Computed values

## Bi_4 cluster on 1L-WS₂, lowest heaped or upright form
r²SCAN+rVV10 results
shortest Bi-Bi distance within the cluster: 2.98 Å
shortest distance to a surface S atom: 3.80 Å
net Bader charge on the cluster: 0.17 e
net Hirshfeld spin moment on the cluster: 0.0 μB
adhesion energy against the free cluster frozen in this shape (positive if bound): 0.68 eV

## Bi_5/1T-SnS₂ (monolayer), lowest heaped or upright form
r²SCAN+rVV10 results
shortest Bi-Bi distance within the cluster: 2.95 Å
shortest distance to a surface S atom: 3.17 Å
net Bader charge on the cluster: 0.86 e
net Hirshfeld spin moment on the cluster: 0.0 μB
adhesion energy against the free cluster frozen in this shape (positive if bound): 1.85 eV

## Bi_3 on clean RuO₂(110), lowest flat-lying form
GGA-PBEsol results
remark: the slab's magnetism may be an artefact
shortest Bi-Bi distance within the cluster: 3.10 Å
shortest distance to a surface O atom: 2.17 Å
net Bader charge on the cluster: 2.15 e
net Hirshfeld spin moment on the cluster: 0.0 μB
adhesion energy against the free cluster frozen in this shape (positive if bound): 4.84 eV

## a 5-atom Bi cluster on Mo(110), with half a layer of O in threefold hollows (2×1), lowest flat-lying form
r²SCAN+rVV10 results
remark: the flat form isn't level
shortest Bi-Bi distance within the cluster: 3.01 Å
shortest distance to a surface O atom: 2.34 Å
net Bader charge on the cluster: 0.55 e
net Hirshfeld spin moment on the cluster: 0.0 μB
adhesion energy against the free cluster frozen in this shape (positive if bound): 7.16 eV

## Bi_4/1T-PtSe₂ (monolayer), lowest heaped or upright form
r²SCAN+rVV10 results
shortest Bi-Bi distance within the cluster: 2.99 Å
shortest distance to a surface Se atom: 3.64 Å
net Bader charge on the cluster: 0.24 e
net Hirshfeld spin moment on the cluster: 0.0 μB
adhesion energy against the free cluster frozen in this shape (positive if bound): 0.79 eV